DFT results

r2SCAN+rVV10 run on ScVAsSe2 (P1, triclinic) finished: formation energy per atom = -1.27 eV atom⁻¹
r2SCAN meta-GGA run on Fe-Ga-Al compound Fe3GaAl2 (C2/m, monoclinic) finished: mean atomic volume = 12.8 Å3/atom
r2SCAN meta-GGA run on Na2OsF7 (sodium osmium fluoride) (P-3, trigonal) (remark: the magnetic order is undecided) finished: largest site-resolved magnetic moment = 1.42 Bohr magnetons, Js = 0.00 T, energy advantage of parallel spin alignment over the best alternative arrangement = -1 meV per magnetic atom
r2SCAN+rVV10 run on CuAu-ordered InGaSb2 (P-4m2), (110) surface finished: surface energy per unit area = 0.71 J/m^2
r2SCAN meta-GGA run on CuTiTaO5 (copper titanium tantalum oxide) (C2/m, monoclinic) finished: shear modulus = 23 GPa, Young's modulus = 65 GPa
r2SCAN+rVV10 run on magnesium telluride (P42/mmc, tetragonal) finished: formation energy per atom = -0.63 eV atom⁻¹ [measured: MgTe (wurtzite, P63mc): formation enthalpy = -209.2 kJ/mol (298 K)]
r2SCAN meta-GGA run on TiSi2N4 (P4122, tetragonal) finished: D_calc = 4.18 g/cm^3, E_hull (compound itself excluded from the hull) = 252 meV per atom, cohesive energy Ec = 5.91 eV atom⁻¹
r2SCAN meta-GGA run on In2C (indium carbide) (Pma2, orthorhombic), spin-restricted finished: mean atomic volume = 21.8 Å3/atom